DFT results

| Formula | Space group | Functional | Result | observed |
|---|---|---|---|---|
| BeSiO3 | C2221 | DD-r²SCANH | calculated energy band gap 10.18 eV | - |
| mercury telluride | No. 220 | r2SCAN | volumetric mass density 7.94 g/cm^3; ΔE vs. competing phases 94 meV/atom; E_coh per atom 1.47 eV/atom; DOS at the Fermi level 0.01 per eV per atom | HgTe (F-43m): cohesive energy 295 kJ/mol, or 1.53 eV per atom (heats of formation); HgTe (coloradoite, F-43m): density 8.09 g/cm³ (given as specific gravity of mineral) |